Relaxed structures from a DFT study of TiF4 adsorbed on Al-terminated Al3Ti(110) precovered with 7.1 CH3 per nm²

They can include metastable forms and reference structures, such as a clean host or a free molecule. Learned potentials proposed many of the starting structures, and made any amorphous part.

A slab (Al66C10F4H30Ti19), relaxed in rev-vdW-DF2 with the first 48 atoms held:
129
Lattice="10.842 0 0 -2.7105 12.9145 0 0 0 27.5" pbc="T T F"
Al 1.355 2.152 6
Al 4.066 2.152 6
Al 6.776 2.152 6
Al 9.487 2.152 6
Al -1.355 6.457 6
Al 1.355 6.457 6
Al 4.066 6.457 6
Al 6.776 6.457 6
Al -1.355 10.762 6
Al 1.355 10.762 6
Al 4.066 10.762 6
Al 6.776 10.762 6
Al 0 0 7.355
Ti 2.711 0 7.355
Al 5.421 0 7.355
Ti 8.132 0 7.355
Ti 0 4.305 7.355
Al 2.71 4.305 7.355
Ti 5.421 4.305 7.355
Al 8.132 4.305 7.355
Al 0 8.61 7.355
Ti 2.711 8.61 7.355
Al 5.421 8.61 7.355
Ti 8.131 8.61 7.355
Al 1.355 2.152 8.71
Al 4.066 2.152 8.71
Al 6.776 2.152 8.71
Al 9.487 2.152 8.71
Al -1.355 6.457 8.71
Al 1.355 6.457 8.71
Al 4.066 6.457 8.71
Al 6.776 6.457 8.71
Al -1.355 10.762 8.71
Al 1.355 10.762 8.71
Al 4.066 10.762 8.71
Al 6.776 10.762 8.71
Ti 0 0 10.066
Al 2.711 0 10.066
Ti 5.421 0 10.066
Al 8.132 0 10.066
Al 0 4.305 10.066
Ti 2.71 4.305 10.066
Al 5.421 4.305 10.066
Ti 8.132 4.305 10.066
Ti 0 8.61 10.066
Al 2.711 8.61 10.066
Ti 5.421 8.61 10.066
Al 8.131 8.61 10.066
Al 1.327 6.446 11.322
Al 4.066 6.41 11.338
Al 4.043 2.163 11.434
Al 6.794 2.164 11.425
Al 9.506 2.189 11.357
Al 9.452 6.505 11.443
Al -1.319 10.77 11.442
Al 4.07 10.753 11.355
Al 6.798 10.779 11.429
Al 6.762 6.464 11.54
Al 1.338 2.174 11.562
Al 1.384 10.743 11.568
Ti 2.75 0.029 12.73
Ti 5.406 4.283 12.681
Ti 2.701 8.467 12.687
Al 5.324 8.688 12.706
Al 2.712 4.341 12.82
Ti -0.031 4.365 12.759
Al 8.133 4.353 12.846
Ti 8.092 8.692 12.796
Al -2.657 12.865 12.825
Al 5.491 0.146 12.88
Al -0.031 8.58 12.893
Ti 5.462 12.871 12.881
Al 9.595 2.126 13.924
Al 1.378 6.39 13.998
Al 4.288 6.413 13.976
Al 3.659 10.638 13.962
Al 6.823 10.718 14.134
Al 3.935 2.254 14.21
Al 9.456 6.426 14.168
Al -1.105 10.796 14.205
Al 6.783 2.191 14.274
H 7.414 7.9 14.63
H 0.136 4.315 14.84
Al 6.438 4.958 14.94
Al 1.347 12.091 14.866
Al 1.654 0.712 14.96
C 7.06 8.882 15.054
C -0.239 3.301 15.188
H 5.438 12.842 15.184
Ti 2.719 8.386 15.4
H 6.047 8.668 15.423
C 6.083 11.989 15.502
H 0.632 2.876 15.696
F 4.242 7.107 15.718
F 3.934 9.942 15.698
F 1.701 6.658 15.769
H 7.704 9.06 15.925
H 9.871 3.575 15.966
H 6.943 12.456 16.001
C 3.569 2.941 16.086
H 2.606 3.476 16.124
C -1.307 6.716 16.149
F 1.335 9.277 16.144
C -1.321 10.554 16.208
H 5.494 11.43 16.243
C 7.007 2.089 16.296
H 4.34 3.696 16.297
H -0.518 7.455 16.349
H -1.258 9.476 16.412
H 7.027 1.027 16.582
H 7.949 2.538 16.648
H 8.603 7.085 16.592
H -2.269 10.935 16.615
H -1.025 5.787 16.667
H -0.51 11.021 16.779
H 3.043 12.054 16.838
C 1.96 12.216 16.753
C 1.172 0.817 16.885
H 3.588 2.204 16.901
H 6.184 2.557 16.853
C 6.635 5.366 16.858
H 6.592 6.452 17.027
H 0.123 0.545 17.079
H 4.447 0.297 17.164
H 1.332 1.821 17.299
H 7.555 4.974 17.311
H 5.775 4.922 17.385
H 1.467 11.457 17.377
H 1.804 0.122 17.457

A slab (Al66C10H30Ti18), relaxed in rev-vdW-DF2 with the first 48 atoms held:
124
Lattice="10.842 0 0 -2.7105 12.9145 0 0 0 27.5" pbc="T T F"
Al 1.355 2.152 6
Al 4.066 2.152 6
Al 6.776 2.152 6
Al 9.487 2.152 6
Al -1.355 6.457 6
Al 1.355 6.457 6
Al 4.066 6.457 6
Al 6.776 6.457 6
Al -1.355 10.762 6
Al 1.355 10.762 6
Al 4.066 10.762 6
Al 6.776 10.762 6
Al 0 0 7.355
Ti 2.711 0 7.355
Al 5.421 0 7.355
Ti 8.132 0 7.355
Ti 0 4.305 7.355
Al 2.71 4.305 7.355
Ti 5.421 4.305 7.355
Al 8.132 4.305 7.355
Al 0 8.61 7.355
Ti 2.711 8.61 7.355
Al 5.421 8.61 7.355
Ti 8.131 8.61 7.355
Al 1.355 2.152 8.71
Al 4.066 2.152 8.71
Al 6.776 2.152 8.71
Al 9.487 2.152 8.71
Al -1.355 6.457 8.71
Al 1.355 6.457 8.71
Al 4.066 6.457 8.71
Al 6.776 6.457 8.71
Al -1.355 10.762 8.71
Al 1.355 10.762 8.71
Al 4.066 10.762 8.71
Al 6.776 10.762 8.71
Ti 0 0 10.066
Al 2.711 0 10.066
Ti 5.421 0 10.066
Al 8.132 0 10.066
Al 0 4.305 10.066
Ti 2.71 4.305 10.066
Al 5.421 4.305 10.066
Ti 8.132 4.305 10.066
Ti 0 8.61 10.066
Al 2.711 8.61 10.066
Ti 5.421 8.61 10.066
Al 8.131 8.61 10.066
Al 1.336 6.473 11.348
Al 4.083 10.771 11.327
Al 4.027 2.138 11.433
Al 6.762 2.17 11.438
Al 9.482 2.184 11.378
Al 4.053 6.442 11.376
Al -1.359 10.724 11.434
Al 6.783 6.429 11.45
Al 9.478 6.481 11.456
Al 1.374 10.74 11.478
Al 6.782 10.779 11.498
Al 1.323 2.133 11.602
Ti 8.108 0.065 12.711
Ti 5.363 4.287 12.677
Ti 8.125 8.572 12.713
Ti -0.002 12.846 12.72
Ti -0.041 4.333 12.765
Al 2.67 4.303 12.774
Al 5.407 8.538 12.844
Ti 2.767 8.591 12.785
Al 5.39 0.085 12.931
Al 8.101 4.405 12.898
Al 0.036 8.627 12.92
Al 8.123 12.796 12.899
Al 4.162 10.845 13.893
Al 9.428 2.137 13.962
Al 4.043 6.343 14.001
Al 1.413 6.429 13.969
Al -1.305 10.715 14.124
Al 3.822 2.192 14.159
Al -1.273 6.392 14.224
Al 6.666 2.172 14.299
Al 1.429 10.864 14.312
C 6.739 8.596 14.485
H 7.783 8.181 14.663
Al 6.315 5.053 14.939
H 6.713 9.611 14.909
H 0.404 3.882 14.97
Al 5.992 12.554 15.137
Al 2.104 0.291 15.153
H 6.131 7.962 15.15
C -0.247 3.031 15.305
H 0.446 2.319 15.775
C 3.475 2.895 16.038
C -1.812 10.262 16.02
H 9.948 3.457 16.091
H 4.066 3.819 16.131
H -1.757 9.173 16.135
H 2.421 3.18 16.174
C -1.256 6.665 16.215
C 6.695 2.061 16.328
H 8.015 10.579 16.291
C 1.798 10.683 16.292
H -0.402 7.321 16.455
H 2.367 9.759 16.479
H 6.341 1.052 16.608
H 2.418 11.533 16.631
H -1.073 5.695 16.704
H 8.688 7.105 16.668
H -1.122 10.701 16.75
H 7.702 2.19 16.756
H 6.03 2.775 16.829
H 3.761 2.219 16.857
C 6.567 5.441 16.858
H 0.897 10.655 16.922
C 1.712 0.374 17.089
H 6.608 6.522 17.057
C 6.186 12.471 17.1
H 7.463 4.979 17.294
H 5.686 5.045 17.391
H -1.9 12.724 17.359
H 9.421 0.435 17.506
H 1.603 1.403 17.459
H 6.7 11.57 17.462
H 5.171 12.466 17.529
H -0.149 12.835 17.628
